Computed values

Calculations on the SnCl4⁻ + H2O channel of dissociative attachment to SnCl4(OH2) in the gas phase with CCSD(T)//ωB97X-D3(BJ) (remark: not checked against measurements) yield a thermochemical threshold at 0 K of -2.11 eV.
With one-shot HSE06 on r²SCAN+rVV10 orbitals and geometries, we obtain for a free-standing Hf0.5Zr0.5O2 slab (parent phase: polar orthorhombic Pca21, orientation: (111), cation layers: 6) (polar axis c, Hf and Zr in alternate planes, with 1 × (OH⁻ added on the positive face and H⁺ added on the negative face), doped with 1 Si for Hf per 45 Å² cell, dopants in the outermost cation layer at the polarization's negative face) (remark: not checked against measurements; includes a lasting rearrangement of the host) a dissolution energy of SiO2 (α-cristobalite) with formation of monoclinic HfO2 of 0.830 eV per Si.
With binary-encounter-Bethe (BEB) theory on G0W0 levels//ωB97X-D3(BJ), we obtain for gaseous SiOBr2 (name: dibromooxosilicon) (remark: this method missed its lab check) a σ_max (total electron-impact ionization) of 12.1 Å².
Calculations on the loss of H⁺ from the neutral complex [TaO(C2HO4)(C2O4)(H2O)2] to give [Ta(C2O4)2(OH)2(H2O)]⁻ in water (ligand, in any protonation state: oxalate) with LC-ωPBE-D3(BJ)/SMD//B3LYP-D4 with no outer waters and a literature proton hydration energy (remark: the same calculation in ωB97M-V/SMD missed its lab check; the method's mean absolute error on like measurements is 4.1 log units) yield a pKa value at 25 °C of -7.3.
With HISS, we obtain for a complex of In replacing Zn and H in an interstitial position (In_Zn–H_i) in wurtzite zinc monoxide (M_tot = 1 μ_B at q = +1, M_tot = 0 μ_B at q = 0, metastable state at q = 0) (remark: one charge is never the lowest (negative U); the pair isn't bound at some charges; such values missed their lab check) an optical ionization energy (vertical) for electron detrapping from charge 0 of 1.31 eV and a vertical emission energy for radiative hole capture at charge state 0 of 2.15 eV.
With DD-PBE0 on HSE06 geometries, we obtain for Tc replacing Sn (TcSn) in rutile tin(IV) oxide in No. 136 (charge +1, spin 1, about C2h symmetry, nucleus: Sn with 6 O at 2.05 to 2.13 Å, 3.2 Å from the atom with the most spin, mean of 2 alike) (remark: the isotropic part lacks core polarization) a Fermi contact term of the ¹¹⁹Sn hyperfine interaction of -304 MHz and an axial component b of the tin-119 hyperfine tensor (A∥ = A_iso + 2b) of -7.97 MHz.
Calculations on an O vacancy with added H near the interface of amorphous HfO2 on amorphous InGaZnO4 (1.9 Å into the amorphous HfO2 from interface 1) with HISS (remark: one site in one model; includes a wider rearrangement of the stack; a lower structure may be missing; the passivant doesn't stay bonded at the defect; not checked against measurements) yield a binding energy of H relative to a free H atom (positive if bound), Fermi level at the VBM of amorphous InGaZnO4 of 6.65 eV, a binding energy with respect to atomic H (positive = exothermic binding) at EF = EV + Eg/2 of amorphous InGaZnO4 of 4.87 eV and a binding energy of H relative to a free H atom (positive if bound), Fermi level at the CBM of amorphous InGaZnO4 of 3.10 eV.
With ωB97M-V with measured sublimation enthalpies, we obtain for the reaction W(CH3)6(g) + 3 chd(g) → W(s) + 3 C6H6(g) + 6 CH4(g) (chd: 1,3-cyclohexadiene) (remark: this method missed its lab check) an enthalpy of reaction at 298 K of -8.32 eV.
Calculations on Ga_As near the HfO2/GaAs(110) interface (distance into GaAs from interface 1 of 1.1 Å, interface 1 being the upper (110) face of GaAs against HfO2, neighbours 3 Ga + 1 Hf) with HSE06 (remark: one site in one model) yield a net spin moment of the cell at charge 0 of 0.00 μ_B, a nearest-neighbour distance of the Ga atom (Ga–Ga), q = 0 of 2.417 Å and an intrinsic atomic orbital (IAO) partial charge of Ga in charge state 0 of -0.11 e.
With LAK ΔSCF on r²SCAN geometries, we obtain for a Ga atom (neighbours O at 1.87, 1.87, 1.91 and 2.01 Å; H at 1.80 Å; nearest metal In at 2.95 Å; 1.8 Å from the defect) at interstitial H (charge -1; as H on metal; nearest metals Ga at 1.8 Å, In at 1.9 Å, Ga at 2.8 Å, Ga at 3.0 Å and Zn at 3.2 Å) in amorphous InGaZnO_x (In/Ga/Zn molar ratio 1/4/1) (remark: not checked against measurements; a learned potential made the glass; usually not the lowest form at this charge; without the cell's charged background, about 0.2 eV higher per unit of positive charge) a Ga 2p binding energy relative to the average for gallium in the defect-free film of -0.15 eV.
Calculations on a shorted capacitor of polar (Pca21) ZrO2 (111) between Ru(0001) electrodes (6 cation planes thick, hcp Ru strained to fit the film, abrupt single-domain model, polarization counted from cubic fluorite, polarized from bottom to top, with one O vacancy just above cation plane 4 from the bottom (by its place in the cubic fluorite), on a site that is threefold in the bulk, one per 46 Å², neutral cell) with LDA on r²SCAN+rVV10 geometries (remark: not checked against measurements; an energy is sensitive to spin) yield an energy of vacancy formation (uncorrected, O2 reservoir at 0 K) of 6.35 eV.
With rev-vdW-DF2, we obtain for an ordered monolayer of the phosphonic acid C6H6F9O3P (R-PO(OH)2 → RPO3H* + H*, R = 1H,1H,2H,2H-perfluorohexyl, H* on a surface anion) on bare m-ZrO2(-111) surface (surface density 3.38 molecules per nm², 3 in each cell) (remark: this kind of calculation missed its lab check) an adlayer thickness from the outermost atom of the uncoated surface to that of the adsorbates, disregarding hydrogen of 9.3 Å.